Computed values

| Compound | Symmetry | Method | Result |
|---|---|---|---|
| ThLiNS | R-3m | DFT-PBEsol | hole conductivity effective mass (directional harmonic mean) 1.035 m_0; modulus of rigidity (Hill average) 50.44 GPa; modulus of elasticity (Hill average) 128.0 GPa; C11 175.5 GPa; C12 80.63 GPa |
| AgCaSeCl | R-3m | revPBE0 | calculated energy band gap 3.38 eV |